DFT results

Formula & Symmetry & System & Method & Remark & Result \\
\hline
strontium fluoride SrF$_2$ & Fm$\bar{3}$m & C1 (fluorite) structure, fully relaxed tensile deformation in the [110] direction & r2SCAN & past the first instability in r2SCAN & elastic strain energy per atom under a tensile strain of 30% 239.1 meV atom⁻¹; elastic strain energy per atom under a tensile strain of 32.5% 265.4 meV atom⁻¹ \\
Co & P6$_3$/mmc & under (0001)[1$\bar{1}$00] shear, all other stress components relaxed & PBEsol & - & strain energy at 1.4% shear strain 0.7 meV atom⁻¹; strain energy at 3.5% shear strain 4.4 meV atom⁻¹; strain energy at 7% shear strain 17.0 meV atom⁻¹; strain energy at 8.8% shear strain 25.5 meV atom⁻¹; strain energy at 9.4% shear strain 28.6 meV atom⁻¹; strain energy at 10.5% shear strain 34.5 meV atom⁻¹ \\
zirconium nitride ZrN & Fm$\bar{3}$m & under equibiaxial tensile strain in the (111) plane, relaxed along the normal & r2SCAN & - & stored elastic energy when biaxially strained by 0.8% 2.2 meV atom⁻¹; stored elastic energy when biaxially strained by 2% 13.4 meV atom⁻¹; stored elastic energy when biaxially strained by 4% 52.5 meV atom⁻¹; stored elastic energy when biaxially strained by 6% 115.9 meV atom⁻¹; stored elastic energy when biaxially strained by 8% 200.7 meV atom⁻¹; stored elastic energy when biaxially strained by 10% 303.9 meV atom⁻¹ \\
Mo & Im$\bar{3}$m & ordered Cr-for-Mo substitution (1 per 16 Mo sites), Mo$_{15}$Cr cell in Pm-3m, no net charge, uniaxial-stress tension in [100], other stress components zero & r2SCAN & run without spin, though a magnetic state lies lower at the highest stress & elastic strain energy per atom under a tensile strain of 12.5% 224.6 meV atom⁻¹; elastic strain energy per atom under a tensile strain of 13.8% 258.4 meV atom⁻¹; elastic strain energy per atom under a tensile strain of 15% 290.9 meV atom⁻¹ \\
aluminum nitride AlN & F$\bar{4}$3m & under [110] uniaxial tensile stress & r2SCAN & - & elastic strain energy per atom under a tensile strain of 1% 1.1 meV atom⁻¹; elastic strain energy per atom under a tensile strain of 2.5% 6.5 meV atom⁻¹; elastic strain energy per atom under a tensile strain of 5% 24.6 meV atom⁻¹; elastic strain energy per atom under a tensile strain of 7.5% 52.2 meV atom⁻¹; elastic strain energy per atom under a tensile strain of 10% 87.2 meV atom⁻¹; elastic strain energy per atom under a tensile strain of 12.5% 127.7 meV atom⁻¹ \\
Ru & Fm$\bar{3}$m & under [100] uniaxial compressive stress & r2SCAN & run without spin, though a magnetic state lies lower at the highest stress; past the first instability in r2SCAN & deformation energy (16% compressive strain) 436.5 meV atom⁻¹ \\
TiN & Fm-3m & ordered alloy with Si on 1 of 8 Ti sites, neutral Ti7SiN8 cell of symmetry Fm-3m, in tension along [100], other stresses relaxed & r2SCAN & - & elastic strain energy per atom under a tensile strain of 13.8% 177.1 meV atom⁻¹ \\
Pd & Fm$\bar{3}$m & under [111] uniaxial tensile stress & r2SCAN & a lower, probably false magnetic state was set aside & elastic strain energy per atom under a tensile strain of 1% 0.8 meV atom⁻¹; elastic strain energy per atom under a tensile strain of 2.5% 4.6 meV atom⁻¹; elastic strain energy per atom under a tensile strain of 5% 18.1 meV atom⁻¹; elastic strain energy per atom under a tensile strain of 7.5% 39.8 meV atom⁻¹ \\
intermetallic PtAl$_2$ & Fm$\bar{3}$m & fluorite structure, uniaxial compression along [111], other stress components relaxed & r2SCAN & past the first instability in r2SCAN & deformation energy (8% compressive strain) 51.1 meV atom⁻¹; deformation energy (10% compressive strain) 81.5 meV atom⁻¹; deformation energy (12% compressive strain) 119.8 meV atom⁻¹; deformation energy (14% compressive strain) 166.0 meV atom⁻¹; deformation energy (16% compressive strain) 219.5 meV atom⁻¹; deformation energy (18% compressive strain) 281.1 meV atom⁻¹ \\
BAs & F-43m & in biaxial tension in (110), equal strains in the plane, free along its normal & r2SCAN & - & stored elastic energy when biaxially strained by 12% 342.9 meV atom⁻¹; stored elastic energy when biaxially strained by 14% 442.9 meV atom⁻¹; stored elastic energy when biaxially strained by 16% 547.8 meV atom⁻¹; stored elastic energy when biaxially strained by 18% 654.7 meV atom⁻¹; stored elastic energy when biaxially strained by 20% 760.7 meV atom⁻¹ \\